Formula  Space group  Case  Method  Result
Fe8Ir  I4/mmm, No. 139  Mössbauer signal from 193Ir nuclei  r²SCAN  quadrupole splitting (Ir) 0.49 mm/s; field gradient Vzz (Ir) 3.20 ×10²¹ V/m²; field gradient's asymmetry (Ir) 0.00
Sc4AuZnC2  P-6m2, No. 187  Mössbauer signal from 197Au nuclei  r²SCAN  quadrupole splitting (Au) -0.53 mm/s; field gradient Vzz (Au) -5.01 ×10²¹ V/m²; field gradient's asymmetry (Au) 0.00
Ca4AuBiO  I4mm, No. 107  Mössbauer signal from 197Au nuclei  r2SCAN+rVV10  quadrupole splitting (Au) 2.93 mm/s; field gradient Vzz (Au) 27.7 ×10²¹ V/m²; field gradient's asymmetry (Au) 0.00
Y4IrSe2S  Imma, No. 74  Mössbauer signal from 193Ir nuclei  r²SCAN  quadrupole splitting (Ir) -4.15 mm/s; field gradient Vzz (Ir) -26.9 ×10²¹ V/m²; field gradient's asymmetry (Ir) 0.04
Sr4Ti3IrO12  P4/m, No. 83  Mössbauer signal from 193Ir nuclei  r²SCAN  quadrupole splitting (Ir) -4.68 mm/s; field gradient Vzz (Ir) -30.4 ×10²¹ V/m²; field gradient's asymmetry (Ir) 0.00
BaCaAu2In2  P-3m1, No. 164  Mössbauer signal from 197Au nuclei  r²SCAN  quadrupole splitting (Au) 2.19 mm/s; field gradient Vzz (Au) 20.7 ×10²¹ V/m²; field gradient's asymmetry (Au) 0.00
MnIrBr6  P-31m, No. 162  Mössbauer signal from 193Ir nuclei  r2SCAN+rVV10  quadrupole splitting (Ir) -1.06 mm/s; field gradient Vzz (Ir) -6.87 ×10²¹ V/m²; field gradient's asymmetry (Ir) 0.00
TlHgAuTe2  P2/c  197Au Mössbauer spectrum  r2SCAN+rVV10  quadrupole splitting (Au) -4.82 mm/s; field gradient Vzz (Au) -45.3 ×10²¹ V/m²; field gradient's asymmetry (Au) 0.15